## Sn$_5$C$_3$ (R3m)
DFT-HSE06 results
electronic density of states near the Fermi level (within about 0.2 eV): 0.174 states/eV per atom

## Sr$_2$MnO$_2$Cl$_2$ (I4/mmm)
DFT (LDA) results
electronic density of states near the Fermi level (within about 0.2 eV): 0.339 states/eV per atom
spin polarisation near the Fermi level: -73.54 %
highest spin magnetic moment among all atomic sites: 3.830 μ_B

## In$_3$BN$_2$P$_2$ (P$\bar{4}$m2)
DFT-HSE06 results
electronic density of states near the Fermi level (within about 0.2 eV): 0.060 states/eV per atom

## TiAgGa$_2$ (P4/mmm), at the lattice parameters of ZrAgGa$_2$
DFT-r2SCAN results
electronic density of states near the Fermi level (within about 0.2 eV): 0.465 states/eV per atom
average band velocity magnitude at E$_F$: 4.818 10⁵ m/s

## MoAu (Cmme)
vdW-DF3-opt1 results
electronic density of states near the Fermi level (within about 0.2 eV): 0.681 states/eV per atom
average band velocity magnitude at E$_F$: 5.279 10⁵ m/s

## Ta3NbRe2 (P4/mmm)
vdW-DF-cx results
electronic density of states near the Fermi level (within about 0.2 eV): 0.409 states/eV per atom

## AlBaPdSi2 (#119), with the lattice vectors of CaPdAlSi2
BEEF-vdW results
electronic density of states near the Fermi level (within about 0.2 eV): 0.252 states/eV per atom

## ZrCu$_2$ (P2$_1$/m), at the lattice parameters of ZrGe$_2$
DFT-PBEsol results
electronic density of states near the Fermi level (within about 0.2 eV): 1.014 states/eV per atom

## orthorhombic Cu$_3$Ge, uniaxially strained by -1.5% along [001], zero transverse strain
DFT-PBEsol results
electronic density of states near the Fermi level (within about 0.2 eV): 0.267 states/eV per atom
E$_{strain}$: 1.735 meV/atom
σ$_{uniaxial}$ (tensile > 0): -3.215 GPa

## CuSbS (C2/m), 3 GPa
DFT-PBEsol results
electronic density of states near the Fermi level (within about 0.2 eV): 0.625 states/eV per atom

## SrCaPdGa (Amm2)
AM05 results
electronic density of states near the Fermi level (within about 0.2 eV): 0.617 states/eV per atom
average band velocity magnitude at E$_F$: 4.442 10⁵ m/s

## TiNbCu$_4$Al$_2$ (Pmm2)
DFT-HSE06 results
electronic density of states near the Fermi level (within about 0.2 eV): 0.509 states/eV per atom